At the r²SCAN+SOC level, free carriers (electrons) in Ba<sub>2</sub>SiP<sub>2</sub> in #14 (remark: The undoped crystal's own electrons and holes change the coefficient by 10 μV/K or more up to 10¹⁸ per cm³ at 600 K and up to 10¹⁹ at 900 K, and the second set's often at heavier doping and lower temperature too. Those values hang on the gap, and on giving electrons and holes the same relaxation time. r2SCAN usually makes a gap too narrow. HSE06 gives these bands a gap of 0.80 eV) shows a Seebeck coefficient at 600 K (doping 1e+18 per cm³) of -506 μV/K, a Seebeck coefficient at 600 K (doping 1e+19 per cm³) of -364 μV/K, a Seebeck coefficient at 600 K (doping 1e+20 per cm³) of -181 μV/K and a Seebeck coefficient at 600 K (doping 1e+21 per cm³) of -58 μV/K.